reaction CF3C(O)2CHC(CF3)O* → hfac* + O* on Rh(211), hfac: hexafluoroacetylacetonate
functional: harmonic transition-state theory on r2SCAN+rVV10//rev-vdW-DF2
remark: the same calculation in rev-vdW-DF2 missed its lab check on barriers; the slab's lower magnetic state isn't used
log10 of the forward rate constant in s⁻¹ (200 °C): 7.2
log10 of the forward rate constant in s⁻¹ (300 °C): 8.4
log10 of the forward rate constant in s⁻¹ (400 °C): 9.3
log10 of the backward rate constant in s⁻¹ (300 °C, per site at unit coverages): 1.3

IGZO (InGaZnO$_4$) (P2/m, #10), $\mathrm{W_{In}}$, cation-ordered structure, lowest-energy configuration for each charge state
functional: HSE06
remark: the supercell may bias an open shell's anisotropy; not checked against measurements
change in formation energy at a hydrostatic volume change of -1.5% (charge +1, Fermi level at the valence band top): -8 meV
change in formation energy at a hydrostatic volume change of +1.5% (charge +1, Fermi level at the valence band top): 6 meV
change in formation energy at -2% biaxial strain in the (001) plane (charge +1, Fermi level at the valence band top): -195 meV
change in formation energy at +2% biaxial strain in the (001) plane (charge +1, Fermi level at the valence band top): 214 meV
change in formation energy at -1% strain under uniaxial stress along [100] (charge +1, Fermi level at the valence band top): -8 meV
change in formation energy at +1% strain under uniaxial stress along [100] (charge +1, Fermi level at the valence band top): 11 meV